formula & space group & system & theory & Be–P distance to the 4 nearest P neighbors [Å] & radial force constant kr between Be and each of its 4 nearest P neighbours [eV/Å²] \\
\hline
zinc-blende AlP & F-43m & Be on Al's site, charge -1 & DFT-PBEsol & 2.21 & 3.8 \\
zinc-blende InP & F-43m & Be on In's site, charge -1 & hybrid DFT (HSE06) & 2.27 & 2.7 \\